Computed values

- Sc2RuIr [Fm-3m], (110) surface, 6.7 Å film: r2SCAN meta-GGA density of states within about 0.2 eV of the Fermi level 0.930 states/eV per atom
- Ag$_2$ClF$_2$ [Fddd, orthorhombic]: HSE06 hybrid DFT density of states within about 0.2 eV of the Fermi level 0.445 states/eV per atom
- TiNbSi4 [C2/m], (001) surface, 14.3 Å film: MS-PBEl density of states within about 0.2 eV of the Fermi level 0.445 states/eV per atom
- Y2Rh2Zn [Immm], (010) surface, 11.6 Å film: HISS density of states within about 0.2 eV of the Fermi level 0.365 states/eV per atom
- (10$\bar{1}$0) HfNiAuAl surface [P$\bar{3}$m1, trigonal], 11.0 Å thick layer: TM density of states within about 0.2 eV of the Fermi level 0.631 states/eV per atom
- MgSc3Zn, (010) film, about 10 Å thick ({001} on the underlying tetragonal axes), with Li for the outermost Sc: DFT (PBEsol) density of states within about 0.2 eV of the Fermi level 0.827 states/eV per atom
- (100) La$_4$HfAs$_5$ surface [I4, tetragonal], 18.8 Å thick layer: DFT (PBEsol) (remark: doubtful) density of states within about 0.2 eV of the Fermi level 0.309 states/eV per atom
- (110) Ta$_5$W surface [P4/mmm, tetragonal], 4.6 Å thick layer: DFT (PBEsol) (remark: doubtful) density of states within about 0.2 eV of the Fermi level 1.293 states/eV per atom
- La$_3$GeN, thin (100)-oriented layer, ~10 Å thick, indexed on the ordered crystal's axes, outermost La replaced by Lu: r2SCAN meta-GGA density of states within about 0.2 eV of the Fermi level 0.626 states/eV per atom
- (10$\bar{1}$1) ScCo$_6$Ge$_4$Si$_2$ surface [P6/mmm, hexagonal], 3.7 Å thick layer: HSE06 hybrid DFT density of states within about 0.2 eV of the Fermi level 0.350 states/eV per atom
- CaRh2GaGe [P4/nmm], (100) surface, 8.3 Å film: HSE06 hybrid DFT density of states within about 0.2 eV of the Fermi level 0.302 states/eV per atom
- (001) CaPdAs$_2$ surface [Cmcm, orthorhombic], 9.3 Å thick layer: MS-B86bl density of states within about 0.2 eV of the Fermi level 0.527 states/eV per atom
- (100) Nb$_2$MnSi$_2$ surface [P4/mbm, tetragonal], 9.5 Å thick layer: HISS (remark: not the ground state) density of states within about 0.2 eV of the Fermi level 0.391 states/eV per atom, spin polarisation near the Fermi level -6.50 %, largest spin moment on one atom 4.240 μB
- (110) Sc$_2$Zr$_2$Ag surface [I4/mmm, tetragonal], 4.5 Å thick layer: v2-sregTM (remark: doubtful) density of states within about 0.2 eV of the Fermi level 1.383 states/eV per atom
- ScPt$_2$Zn [P4/mmm, tetragonal]: r2SCAN meta-GGA density of states within about 0.2 eV of the Fermi level 0.249 states/eV per atom, mean Fermi velocity 8.365 10⁵ m/s
- TiVGe [I4/mmm, tetragonal]: r2SCAN meta-GGA density of states within about 0.2 eV of the Fermi level 0.522 states/eV per atom
- Pt$_2$Au [I4/mmm, tetragonal]: r2SCAN meta-GGA density of states within about 0.2 eV of the Fermi level 1.196 states/eV per atom, mean Fermi velocity 3.716 10⁵ m/s
- AgGeSiP3 [Cm]: r2SCAN meta-GGA density of states within about 0.2 eV of the Fermi level 0.052 states/eV per atom
- CrMn2Si [P4/mmm]: WC density of states within about 0.2 eV of the Fermi level 0.690 states/eV per atom, mean Fermi velocity 2.614 10⁵ m/s
- Ir$_5$CoAl$_4$, thin (110)-oriented layer, approximately 8 Å thick, with Rh on the outermost Co sites: DFT (PBEsol) density of states within about 0.2 eV of the Fermi level 0.733 states/eV per atom, spin polarisation near the Fermi level -7.49 %, largest spin moment on one atom 1.881 μB
- (100) Hf$_4$VN$_4$ surface [I4/m, tetragonal], 6.9 Å thick layer: r2SCAN meta-GGA density of states within about 0.2 eV of the Fermi level 0.451 states/eV per atom
- (0001) HfPd$_3$ surface [R$\bar{3}$m, rhombohedral], 4.6 Å thick layer: TM density of states within about 0.2 eV of the Fermi level 0.597 states/eV per atom
- (10$\bar{1}$0) Zr$_3$Rh$_2$AuAl$_3$ surface [P$\bar{6}$2m, hexagonal], 6.3 Å thick layer: WC density of states within about 0.2 eV of the Fermi level 0.857 states/eV per atom
- Ti$_4$InGeN$_2$ [P$\bar{6}$m2, hexagonal]: DFT (PBEsol) density of states within about 0.2 eV of the Fermi level 0.528 states/eV per atom, shear modulus (Hill average) 91.19 GPa, Young's modulus (Hill average) 231.2 GPa, elastic constant C11 263.0 GPa, elastic constant C12 101.2 GPa, elastic constant C13 122.9 GPa